- ScAlCO [R-3m], gap: HSE06, wavelength: 589, thickness: 500: r2SCAN with independent particles and HSE06's gap, where absorption reaches 1 per μm (remark: by direct transitions alone, 1.75 eV above the indirect gap) photon energy at α = 1 × 10⁴ cm⁻¹ 2.93 eV
- double perovskite TiCa2SiO6: an independent-particle absorption spectrum (r2SCAN, shifted to G0W0's gap) photon energy at α = 1 × 10⁴ cm⁻¹ 4.88 eV, birefringence at 230 nm 0.000, refractive index at 230 nm 2.72, calculated optical absorption edge minus bandgap 0.17 eV
- monoclinic AgTiO5As [P2_1/c, #14]: r2SCAN with independent particles and HSE06's gap, where absorption reaches 1 per μm (remark: by direct transitions alone, 0.22 eV above the indirect gap) photon energy at α = 1 × 10⁴ cm⁻¹ 3.72 eV
- vacancy-ordered double perovskite cesium tellurium chloride, gap: HSE06, wavelength: 589, thickness: 500: r2SCAN+rVV10 with independent particles and HSE06's gap, where absorption reaches 1 per μm (remark: by direct transitions alone, 0.23 eV above the indirect gap) photon energy at α = 1 × 10⁴ cm⁻¹ 3.52 eV
- tetragonal BaAgTeF [P4/nmm, #129]: r2SCAN+rVV10 with independent particles and HSE06's gap, where absorption reaches 1 per μm photon energy at α = 1 × 10⁴ cm⁻¹ 2.57 eV
- monoclinic AsSeI [P2_1/c, #14]: r2SCAN+rVV10 with independent particles and HSE06's gap, where absorption reaches 1 per μm (remark: by direct transitions alone, 0.10 eV above the indirect gap) photon energy at α = 1 × 10⁴ cm⁻¹ 2.15 eV
- rhombohedral Cd2Sr2P2Te [R-3m, #166]: r2SCAN+rVV10 with independent particles and r2SCAN+rVV10's gap, where absorption reaches 1 per μm photon energy at α = 1 × 10⁴ cm⁻¹ 1.43 eV
- orthorhombic AuLi3S2 [Ibam, #72]: an independent-particle absorption spectrum (r2SCAN, shifted to HSE06's gap) photon energy at α = 1 × 10⁴ cm⁻¹ 3.37 eV, electronic contribution to the relative permittivity at the independent-particle level 5.31, reciprocal dispersive power 13.0, variation of the optical absorption onset with polarisation 0.48 eV, calculated optical absorption edge minus bandgap 0.57 eV
- trigonal Ti2RbN3 [P-3m1, #164], gap: HSE06, wavelength: 589, thickness: 500: r2SCAN with independent particles and HSE06's gap, where absorption reaches 1 per μm (remark: by direct transitions alone, 0.63 eV above the indirect gap) photon energy at α = 1 × 10⁴ cm⁻¹ 2.43 eV
- monoclinic tetraphosphorus pentasulfide [P2_1/m, #11], gap: HSE06, wavelength: 589, thickness: 500: r2SCAN with independent particles and HSE06's gap, where absorption reaches 1 per μm photon energy at α = 1 × 10⁴ cm⁻¹ 3.35 eV
- orthorhombic AuSbO4 [Cmmm, #65]: r2SCAN+rVV10 with independent particles and HSE06's gap, where absorption reaches 1 per μm (remark: 0.39 eV above the gap) photon energy at α = 1 × 10⁴ cm⁻¹ 3.01 eV
- beta-silicon nitride: r2SCAN+rVV10 with independent particles and HSE06's gap, where absorption reaches 1 per μm (remark: by direct transitions alone, 0.78 eV above the indirect gap) photon energy at α = 1 × 10⁴ cm⁻¹ 6.56 eV
- tetragonal SnIn2MgP4 [I-4, #82]: r2SCAN+rVV10 with independent particles and r2SCAN+rVV10's gap, where absorption reaches 1 per μm photon energy at α = 1 × 10⁴ cm⁻¹ 1.31 eV
- tetragonal ZnSiSb2 [I-42d, #122]: r2SCAN with independent particles and r2SCAN's gap, where absorption reaches 1 per μm (remark: by direct transitions alone, 0.29 eV above the indirect gap) photon energy at α = 1 × 10⁴ cm⁻¹ 1.12 eV
- tetragonal SnCs2Cl4 [I4/mmm, #139]: r2SCAN+rVV10 with independent particles and HSE06's gap, where absorption reaches 1 per μm photon energy at α = 1 × 10⁴ cm⁻¹ 1.97 eV
- trigonal Nb3TeBr7 [P3m1, #156]: r2SCAN+rVV10 with independent particles and G0W0's gap, where absorption reaches 1 per μm photon energy at α = 1 × 10⁴ cm⁻¹ 1.48 eV
- trigonal InBaGeH [P3m1, #156]: r2SCAN with independent particles and r2SCAN's gap, where absorption reaches 1 per μm photon energy at α = 1 × 10⁴ cm⁻¹ 0.62 eV
- orthorhombic Cu3NaO2 [Ibam, #72]: r2SCAN with independent particles and HSE06's gap, where absorption reaches 1 per μm photon energy at α = 1 × 10⁴ cm⁻¹ 2.45 eV
- orthorhombic W2O5Cl2 [Fmm2, #42]: an independent-particle absorption spectrum (r2SCAN+D4, shifted to HSE06's gap) (remark: by direct transitions alone, 0.18 eV above the indirect gap) photon energy at α = 1 × 10⁴ cm⁻¹ 3.38 eV
- triclinic MoSr2Li2N4 [P-1, #2], gap: HSE06, wavelength: 589, thickness: 500: PBEsol with independent particles and HSE06's gap, where absorption reaches 1 per μm (remark: by direct transitions alone, 0.13 eV above the indirect gap) photon energy at α = 1 × 10⁴ cm⁻¹ 2.83 eV
- monoclinic Ba2O2F2 [C2/m, #12]: an independent-particle absorption spectrum (r2SCAN, shifted to HSE06's gap) photon energy at α = 1 × 10⁴ cm⁻¹ 5.81 eV, electronic contribution to the relative permittivity at the independent-particle level 2.77, reciprocal dispersive power 58.3, variation of the optical absorption onset with polarisation 0.04 eV, calculated optical absorption edge minus bandgap 0.78 eV
- monoclinic palladium selenate [C2/c, #15]: r2SCAN+rVV10 with independent particles and HSE06's gap, where absorption reaches 1 per μm (remark: by direct transitions alone, 0.24 eV above the indirect gap) photon energy at α = 1 × 10⁴ cm⁻¹ 3.50 eV
- Li2TcN3 [Cmc21]: r2SCAN with independent particles and HSE06's gap, where absorption reaches 1 per μm (remark: by direct transitions alone, 0.26 eV above the indirect gap) photon energy at α = 1 × 10⁴ cm⁻¹ 2.71 eV
- rhombohedral BaNa2Rb2P2 [R-3m, #166]: r2SCAN+rVV10 with independent particles and HSE06's gap, where absorption reaches 1 per μm photon energy at α = 1 × 10⁴ cm⁻¹ 0.77 eV
- monoclinic MgAsS3 [C2/m, #12]: r2SCAN with independent particles and HSE06's gap, where absorption reaches 1 per μm (remark: by direct transitions alone, 0.24 eV above the indirect gap) photon energy at α = 1 × 10⁴ cm⁻¹ 3.45 eV
- monoclinic RaTeI [P2_1/c, #14]: r2SCAN+rVV10 with independent particles and HSE06's gap, where absorption reaches 1 per μm (remark: by direct transitions alone, 0.42 eV above the indirect gap) photon energy at α = 1 × 10⁴ cm⁻¹ 1.86 eV
- trigonal Pd2KSe3 [P-3m1, #164]: an independent-particle absorption spectrum (r2SCAN, shifted to HSE06's gap) (remark: by direct transitions alone, 0.16 eV above the indirect gap) photon energy at α = 1 × 10⁴ cm⁻¹ 1.34 eV
- Ba3SnH2 [Cmcm], gap: G0W0, wavelength: 1064, thickness: 500: r2SCAN with independent particles and G0W0's gap, where absorption reaches 1 per μm photon energy at α = 1 × 10⁴ cm⁻¹ 0.57 eV
- rhombohedral boron sulfide [R-3c, #167]: r2SCAN with independent particles and HSE06's gap, where absorption reaches 1 per μm photon energy at α = 1 × 10⁴ cm⁻¹ 2.46 eV
- Rb2NiCl6 [Fm-3m]: r2SCAN+rVV10 with independent particles and r2SCAN+rVV10's gap, where absorption reaches 1 per μm (remark: by direct transitions alone, 0.65 eV above the indirect gap) photon energy at α = 1 × 10⁴ cm⁻¹ 1.34 eV
- rhombohedral Cu3Na2CsAs2 [R-3m, #166]: r2SCAN+rVV10 with independent particles and HSE06's gap, where absorption reaches 1 per μm photon energy at α = 1 × 10⁴ cm⁻¹ 1.05 eV
- orthorhombic ZnGeN2 [Pna21]: r2SCAN+rVV10 with independent particles and HSE06's gap, where absorption reaches 1 per μm photon energy at α = 1 × 10⁴ cm⁻¹ 3.35 eV